Calculated properties

Formula  Symmetry  Case  Functional  Remark  Result
In8P7Sb  P-4m2  on the lattice of In8As7Sb  GGA-PBEsol  -  c44 35.52 GPa; isotropic Poisson ratio (VRH) 0.212; longitudinal wave velocity of the polycrystalline aggregate 4.128 km/s; v_t (polycrystal) 2.496 km/s; Debye temperature (elastic) 267.5 K
Ni3Pt2Co2  R-3m, rhombohedral  -  PET-OMat-S (machine-learned potential)  -  c44 80.32 GPa; isotropic Poisson ratio (VRH) 0.299; longitudinal wave velocity of the polycrystalline aggregate 5.105 km/s; v_t (polycrystal) 2.731 km/s; Debye temperature (elastic) 391.0 K
AuCu4In3  P3m1  -  PET-OMat-S (machine-learned potential)  -  c44 10.54 GPa; isotropic Poisson ratio (VRH) 0.418; longitudinal wave velocity of the polycrystalline aggregate 3.182 km/s; v_t (polycrystal) 1.191 km/s; Debye temperature (elastic) 154.6 K
ScHfN  P-6m2  -  PET-MAD-S 1.6 (machine-learned potential)  -  c44 71.34 GPa; isotropic Poisson ratio (VRH) 0.194; longitudinal wave velocity of the polycrystalline aggregate 5.449 km/s; v_t (polycrystal) 3.357 km/s; Debye temperature (elastic) 444.2 K
strontium metavanadate  P-31m, trigonal  -  MACE-MPA-0 (machine-learned potential)  -  c44 28.78 GPa; isotropic Poisson ratio (VRH) 0.314; longitudinal wave velocity of the polycrystalline aggregate 6.106 km/s; v_t (polycrystal) 3.182 km/s; Debye temperature (elastic) 446.1 K
Li9NTe3  Pm-3m, cubic  -  GGA-PBEsol  -  c44 31.23 GPa; median photon energy of the optical transitions 4.974 eV; isotropic Poisson ratio (VRH) 0.199; longitudinal wave velocity of the polycrystalline aggregate 4.609 km/s; v_t (polycrystal) 2.825 km/s; Debye temperature (elastic) 362.0 K
Ba2Ca4TiO8  I4/mmm  -  MACE-MPA-0 (machine-learned potential)  -  c44 30.89 GPa; isotropic Poisson ratio (VRH) 0.288; longitudinal wave velocity of the polycrystalline aggregate 6.043 km/s; v_t (polycrystal) 3.299 km/s; Debye temperature (elastic) 426.7 K
Au5HfY4  P4/mmm, tetragonal  -  MACE-MPA-0 (machine-learned potential)  -  c44 34.75 GPa; isotropic Poisson ratio (VRH) 0.334; longitudinal wave velocity of the polycrystalline aggregate 3.470 km/s; v_t (polycrystal) 1.732 km/s; Debye temperature (elastic) 204.1 K
L12 ZrIr3  Pm-3m  at 2 GPa  HSE  -  c44 241.0 GPa; isotropic Poisson ratio (VRH) 0.240; longitudinal wave velocity of the polycrystalline aggregate 5.592 km/s; v_t (polycrystal) 3.271 km/s; Debye temperature (elastic) 436.3 K
Hg3Mg4Se3Te4  R3m, rhombohedral  -  PET-OMAD-S (machine-learned potential)  -  c44 9.31 GPa; isotropic Poisson ratio (VRH) 0.377; longitudinal wave velocity of the polycrystalline aggregate 3.134 km/s; v_t (polycrystal) 1.393 km/s; Debye temperature (elastic) 149.2 K
Al2NiVMn2Ti2  P-4m2, tetragonal  -  PET-OMat-S (machine-learned potential)  doubtful: it relaxed to a cell whose proportions differ from the given one's by over 8%  c44 98.26 GPa; isotropic Poisson ratio (VRH) 0.278; longitudinal wave velocity of the polycrystalline aggregate 5.983 km/s; v_t (polycrystal) 3.319 km/s; Debye temperature (elastic) 461.8 K
Ti4GeC2Se  P-6m2, hexagonal  -  PET-MAD-S 1.6 (machine-learned potential)  -  c44 138.9 GPa; isotropic Poisson ratio (VRH) 0.190; longitudinal wave velocity of the polycrystalline aggregate 6.997 km/s; v_t (polycrystal) 4.330 km/s; Debye temperature (elastic) 598.5 K
Pb2Ir  Fm-3m, cubic  -  BEEF-vdW  -  c44 17.95 GPa; isotropic Poisson ratio (VRH) 0.358; longitudinal wave velocity of the polycrystalline aggregate 2.845 km/s; v_t (polycrystal) 1.337 km/s; Debye temperature (elastic) 151.6 K
CuRb5O2Te  P4/mmm, tetragonal  at the lattice parameters of Cs5CuO2Te  SevenNet-0 (machine-learned potential)  -  c44 6.45 GPa; isotropic Poisson ratio (VRH) 0.242; longitudinal wave velocity of the polycrystalline aggregate 2.405 km/s; v_t (polycrystal) 1.403 km/s; Debye temperature (elastic) 137.4 K
AuCu2Fe  R-3m, rhombohedral  -  PET-OMat-S (machine-learned potential)  -  c44 38.65 GPa; isotropic Poisson ratio (VRH) 0.391; longitudinal wave velocity of the polycrystalline aggregate 4.037 km/s; v_t (polycrystal) 1.711 km/s; Debye temperature (elastic) 240.2 K
CuMgO2  I4mm, tetragonal  at the lattice parameters of MgSnO2  r²SCAN+D3(BJ)  -  c44 -5.55 GPa
Cu2Au3  R-3m, rhombohedral  -  PET-OMAD-S (machine-learned potential)  -  c44 23.05 GPa; isotropic Poisson ratio (VRH) 0.410; longitudinal wave velocity of the polycrystalline aggregate 3.544 km/s; v_t (polycrystal) 1.385 km/s; Debye temperature (elastic) 189.5 K
MgCd3Zn2Se6  P3m1  -  PET-OMAD-S+D3(BJ) (machine-learned potential)  -  c44 12.72 GPa; isotropic Poisson ratio (VRH) 0.379; longitudinal wave velocity of the polycrystalline aggregate 3.812 km/s; v_t (polycrystal) 1.683 km/s; Debye temperature (elastic) 193.4 K
PdNiFe2  P4/mmm, tetragonal  -  SevenNet-0 (machine-learned potential)  -  c44 78.58 GPa; isotropic Poisson ratio (VRH) 0.357; longitudinal wave velocity of the polycrystalline aggregate 4.343 km/s; v_t (polycrystal) 2.047 km/s; Debye temperature (elastic) 296.6 K
NiCo2Ir12  I4/m, tetragonal  -  PET-OMat-S (machine-learned potential)  -  c44 213.1 GPa; isotropic Poisson ratio (VRH) 0.249; longitudinal wave velocity of the polycrystalline aggregate 5.172 km/s; v_t (polycrystal) 2.990 km/s; Debye temperature (elastic) 411.7 K
FeTa5  P4/mmm, tetragonal  -  MACE-MPA-0 (machine-learned potential)  -  c44 56.16 GPa; isotropic Poisson ratio (VRH) 0.389; longitudinal wave velocity of the polycrystalline aggregate 4.373 km/s; v_t (polycrystal) 1.867 km/s; Debye temperature (elastic) 244.2 K
Ni3Co4Ag  P3m1, trigonal  -  PET-OMat-S (machine-learned potential)  -  c44 55.00 GPa; isotropic Poisson ratio (VRH) 0.316; longitudinal wave velocity of the polycrystalline aggregate 5.467 km/s; v_t (polycrystal) 2.837 km/s; Debye temperature (elastic) 415.9 K
AlCuSiTe4  I-4, tetragonal  -  MACE-MPA-0 (machine-learned potential)  -  c44 24.45 GPa; isotropic Poisson ratio (VRH) 0.277; longitudinal wave velocity of the polycrystalline aggregate 3.372 km/s; v_t (polycrystal) 1.873 km/s; Debye temperature (elastic) 199.3 K
Pb5Se4Te  I4/m, tetragonal  -  SOGGA  -  c44 15.32 GPa; isotropic Poisson ratio (VRH) 0.268; longitudinal wave velocity of the polycrystalline aggregate 3.282 km/s; v_t (polycrystal) 1.847 km/s; Debye temperature (elastic) 199.1 K